Formula; Space group; Method; Result
orthorhombic SrLa2Ga4; Immm; DFT-r2SCAN; "La 5d PDOS per atom integrated over occupied states 2.0; lanthanum 5d band centre (filled states only, Fermi level at zero) -1.44 eV; La 4f PDOS per atom integrated over occupied states 0.1; lanthanum 4f band centre (filled states only, Fermi level at zero) -1.01 eV; Ga 4s PDOS per atom integrated over occupied states 1.1; gallium 4s band centre (filled states only, Fermi level at zero) -6.11 eV"
monoclinic CoPt3Bi8; P2/m; r²SCAN+rVV10; "real permittivity ε′ at 633 nm 2.1; imaginary part of the dielectric function at 633 nm 32"
GdRu2SiP; I4mm; DFT-r2SCAN; worst-axis ρ0λ 22.4 ×10⁻¹⁶ Ω m²
rhombohedral Sb2TeS2; R3m; r²SCAN+rVV10; "average net Bader charge per Sb atom 1.01 e; average net Bader charge per Te atom -0.28 e; average net Bader charge per S atom -0.87 e"
monoclinic AuGaS2; Cc; DFT-HSE06; "calculated smallest direct band-gap energy Eg,dir 2.68 eV; calculated band gap including spin-orbit coupling 1.97 eV; calculated direct band gap with SOC 2.54 eV"
antiperovskite Nd3SnN; Pm-3m; r²SCAN+rVV10; "C_abs/V of a small sphere in water (400–700 nm) 17 μm²/μm³; C_abs/V of a small sphere in water (700–1350 nm) 6.4 μm²/μm³"
orthorhombic Mg3Ta2O8; Cmce; DFT-r2SCAN; "K/G 1.80; longitudinal sound velocity 5.70 km s⁻¹; transverse elastic wave velocity vt 3.22 km s⁻¹; average sound speed v_avg 3.58 km s⁻¹; Debye temp. 466 K; lower limit of lattice thermal conductivity 1.3 W m⁻¹ K⁻¹"
Cu3ZnFe4O12; Im-3; r²SCAN+U; "plasma energy ħω_p 0.99 eV; rms Fermi velocity ⟨v_F²⟩^(1/2) 2.22 ×10⁵ m/s; ρ0 × λ 113 ×10⁻¹⁶ Ω m²; spin polarisation of the current 100 %"
cubic CaMgRh4; F-43m; DFT-r2SCAN; volume 17 Å^3/atom
Cs3HgCl5; I4/mcm; r²SCAN+rVV10; "average net Bader charge per Cs atom 0.87 e; average net Bader charge per Hg atom 0.85 e; average net Bader charge per Cl atom -0.69 e"
orthorhombic PdO2; Cmce; r²SCAN+rVV10; volume 12 Å^3/atom
trigonal LaAgZnAs2; P3m1; DFT-r2SCAN; formation enthalpy -0.8 eV per atom